First-principles data

(2×1)-reconstructed silicon (100) surface with one fluorine atom bonded to each dimer atom, one impact of a neutral 25 eV Ar atom, incident along the normal, on a line that passes 1.31 Å from Si 2.5 Å below the top and 0.63 Å from Si 3.9 Å below the top, slab at 0 K, depths below the host's highest atom, negative above it | r²SCAN molecular dynamics (remark: one trajectory, not a mean) | net potential-energy increase ΔEp after 37.4 fs: 2.15 eV | net potential-energy increase ΔEp after 43.9 fs: 5.01 eV | net potential-energy increase ΔEp after 54.1 fs: 10.13 eV | net potential-energy increase ΔEp after 69.5 fs: 14.09 eV | net potential-energy increase ΔEp after 215.6 fs: 16.86 eV | net potential-energy increase ΔEp after 377.6 fs: 12.73 eV